Computed values

With DFT (LDA), we obtain for a (100) slab of orthorhombic Fe3Co (space group Pmma, no. 51) (slab thickness = 5.9 Å) a work function φ of 4.91 eV. Calculations on an ultrathin sheet of trigonal zirconium ditelluride (space group P-3m1, no. 164) (2-layer) with DFT-PBE yield a work function φ of 4.84 eV. With WC, we obtain for a (0001) slab of hexagonal Cu3Sn (space group P63/mmc, no. 194) (slab thickness = 8.6 Å) a work function φ of 4.48 eV. Calculations on an ultrathin sheet of ZrTiSe4 with DFT-PBE yield a work function φ of 5.34 eV. With DFT-PBEsol, we obtain for the (11-20) surface of HfMoN2 (space group P-6m2) (6.0 Å film) a work function φ of 3.98 eV. Calculations on substitutional Mg on the Sb site in a sheet of GeBiSbSe4 (1/4 substitution) with DFT-PBEsol (remark: doubtful) yield a work function φ of 5.45 eV. With DFT (LDA), we obtain for the (101) surface of CuO (space group P42/mmc) (5.1 Å film) a work function φ of 6.00 eV. As measured, CuO (tenorite, C2/c) has a work function of 5.3 eV. With DFT-PBE, we obtain for the (100) surface of SrCu2O3 (space group Pmmn) (8.0 Å film) a work function φ of 4.23 eV. Calculations on a (100) slab of tetragonal Hf3Ge2 (space group P4/mbm, no. 127) (slab thickness = 7.1 Å) with DFT-PBE yield a work function φ of 3.97 eV. Calculations on a (110) slab of monoclinic CSi4 (space group C2/m, no. 12) (slab thickness = 9.5 Å) with DFT (LDA) yield a work function φ of 4.51 eV. With DFT-PBE, we obtain for a (11-20) slab of trigonal CoNiAs2 (space group P-3m1, no. 164) (slab thickness = 9.0 Å) a work function φ of 4.97 eV. With WC, we obtain for a (100) slab of monoclinic WMoGe2Si2 (space group C2/m, no. 12) (slab thickness = 4.0 Å) a work function φ of 4.53 eV.